PBEsol gives a (0001) slab of WRh3 (P6_3/mmc) (8.7 Å thick) an average distance from each atom to its closest neighbor of 2.582 Å, a slab thickness d between the centres of the outermost atoms of 6.479 Å and a shortest nearest-neighbor distance of 2.573 Å.